{"formula": "gas-phase dissociation AlCl(OEt)⁺ → AlCl⁺ + OEt", "xc": "ωB97M-V//ωB97X-D3(BJ)", "remark": "not checked against measurements; a structure keeps a stray imaginary mode", "dissociation energy at 0 K [eV]": 4.79}
{"formula": "gas-phase dissociation La(iPrCp)2⁺ (rearranged) → La(iPrCp)⁺ (rearranged) + iPrCp", "xc": "ωB97M-V//ωB97X-D3(BJ)", "remark": "not checked against measurements", "dissociation energy at 0 K [eV]": 4.80}
{"formula": "gas-phase dissociation InMe2(OtBu)⁻ → InMe(OtBu)⁻ + CH3", "xc": "ωB97M-V//ωB97X-D3(BJ)", "remark": "not checked against measurements", "dissociation energy at 0 K [eV]": 1.41}
{"formula": "AlF₂⁺ formation from gaseous AlF₂Cl⁺ by neutral loss of Cl", "xc": "ωB97M-V//ωB97X-D3(BJ)", "remark": "not checked against measurements", "dissociation energy at 0 K [eV]": 1.42}